{"formula": "α-cristobalite SiO2(101) with 4.9 NH2 per nm²", "case": "band of the rock of CH3 bonded to C (mixed with the C-C stretch of CH3 bonded to C; the 3rd highest in wavenumber of 4 such; 2 modes per cell) at the reacting site after the step N-H* + Hf(NEtMe)4 → N-Hf(NEtMe)3* + HNEtMe, 1.6 nm² cell", "xc": "rev-vdW-DF2", "remark": "such values missed their lab check in r2SCAN+rVV10; one of several forms of this termination; the product may have lower forms", "harmonic band position averaged over modes with intensities as weights [1/cm]": 861}
{"formula": "diamond cubic Si", "sg": "Fd-3m", "case": "N on Si's site next to Se on Si's site, charge 0, C3v symmetry, local vibrational mode: the only one, 2-fold degenerate", "xc": "RPBE at r²SCAN's lattice", "harmonic vibrational frequency (64-site supercell, single k-point) [1/cm]": 642}
{"formula": "(0001) face of beta-Si₃N₄ carrying 6.0 NH₂ sites and 6.0 NH sites per nm²", "case": "band of the antisymmetric N-H stretch of weakly hydrogen-bonded NH2 bonded to Si (3 modes per cell) at the reacting site before the step N-H* + HfCp(NMe2)3 → N-Hf(C5H5)(NMe2)2* + HNMe2, 1.5 nm² cell", "xc": "rev-vdW-DF2", "remark": "such values missed their lab check in r2SCAN+rVV10", "harmonic band position averaged over modes with intensities as weights [1/cm]": 3491}
{"formula": "θ-Al₂O₃", "case": "nearest-neighbor Hᵢ–Hᵢ pair, charge 0, Cs symmetry, local vibrational mode: the highest of 5, mainly a stretch of H-H", "xc": "RPBE at r²SCAN's lattice", "harmonic frequency ω [1/cm]": 4308}
{"formula": "monoclinic HfO₂", "case": "nearest-neighbor Si_Hf–Hᵢ pair, charge -1, C1 symmetry, local vibrational mode: the 2nd highest of 6, a bend or wag of H across its bond to Si", "xc": "PBEsol at r²SCAN's lattice", "harmonic frequency ω [1/cm]": 934}